Calculated properties

Compound  Case  Functional  Remark  Result
thermal (non-plasma) ALD of TiSi$_2$ on the Si/Ti-terminated C54-TiSi$_2$(131) surface (lattice axes a < b < c), Ti(CH$_3$)Cl$_3$ first, then Si$_3$H$_8$  doses: 10 Pa for 2 s then 100 Pa for 10 s, with 5 s purges  a mean-field microkinetic model on rev-vdW-DF2 (worse than guessing on published processes)  this model missed its lab check; growth from the precursor alone may be false; the model has no sink for the precursor's carbon, so any that stays limits growth; saturation is unsure, as dense layers rebuild the surface; no growth of TiSi2, with solid C favoured; that may be false, as this functional puts deposition too far uphill  net growth per cycle (GPC) of Si at 100 °C 0.00 atoms/nm²; net growth per cycle (GPC) of Ti at 100 °C 0.00 atoms/nm²; net growth per cycle (GPC) of Si at 200 °C 0.00 atoms/nm²; net growth per cycle (GPC) of Ti at 200 °C 0.00 atoms/nm²; net growth per cycle (GPC) of Si at 300 °C 0.00 atoms/nm²; net growth per cycle (GPC) of Ti at 300 °C 0.00 atoms/nm²
thermal ALD process for WSi$_2$ with WCl$_5$ as the first precursor and Si$_3$H$_8$ as the second reactant on Si-terminated tetragonal WSi$_2$(112)  doses: 10 Pa for 2 s then 100 Pa for 10 s, with 5 s purges  a mean-field microkinetic model on RPBE//rev-vdW-DF2 (worse than guessing on published processes)  this model missed its lab check; some by-products' volatility is assumed; saturation is unsure, as dense layers rebuild the surface; no growth of WSi2; that may be false, as this functional puts deposition too far uphill  net growth per cycle (GPC) of Si at 100 °C -0.012 atoms/nm²; net growth per cycle (GPC) of W at 100 °C 0.00 atoms/nm²
thermal ALD of TiSi on Si-terminated TiSi(210) (axes b < c < a) from TiCpCl3, then SiCl4, then H2  doses: 10 Pa for 2 s then 100 Pa for 10 s then 100 Pa for 10 s, with 5 s purges  a mean-field microkinetic model on optB88-vdW//rev-vdW-DF2 (worse than guessing on published processes)  this model missed its lab check; the model has no sink for the precursor's carbon, so any that stays limits growth; some by-products' volatility is assumed; no growth of TiSi, with solid TiC favoured; that may be false, as this functional puts deposition too far uphill  net growth per cycle (GPC) of Si at 100 °C 0.00 atoms/nm²; net growth per cycle (GPC) of Ti at 100 °C 0.00 atoms/nm²; net growth per cycle (GPC) of Si at 200 °C 0.00 atoms/nm²; net growth per cycle (GPC) of Ti at 200 °C 0.00 atoms/nm²